| Formula | Symmetry | System | Functional | Result |
|---|---|---|---|---|
| hexagonal Sc6MnBi2 | #189 | - | DFT-PBEsol | total magnetic moment per atom 0.00 μ_B/atom |
| orthorhombic AlSiCN | #31 | temperature: 300 | Boltzmann equation in r2SCAN+rVV10 | BTE-calculated mean phonon thermal conductivity κph at room temperature using the r²SCAN functional 262.36 W m⁻¹ K⁻¹; lowest principal lattice thermal conductivity at room temperature from the phonon Boltzmann equation with r2SCAN force constants 240.49 W m⁻¹ K⁻¹; max/min LTC anisotropy at room temperature (DFT-r2SCAN + BTE) 1.26; r2SCAN BTE mode-averaged phonon linewidth normalized by frequency at room temperature 0.17 %; relative coherence contribution to the lattice thermal conductivity at room temperature (BTE, r2SCAN) 0.04 % |